Calculated properties

r2SCAN+rVV10 run on ZnEt2 adsorbed on hydroxylated wurtzite ZnO(0001), with 5.6 bridging OH per nm², coverage 0.92 per nm², intact (remark: the slab has an unscreened polarization field; at best metastable, as a reacted form is lower in r2SCAN+rVV10; a bond of the surface opens) finished: shortest Zn–Zn adsorbate–surface bond = 2.60 Å, shortest bond from adsorbate C to surface Zn = 2.25 Å, shortest bond from adsorbate Zn to surface O = 1.91 Å, largest Δr(Zn–C) upon adsorption = 0.159 Å, largest C-C bond length change upon adsorption = 0.010 Å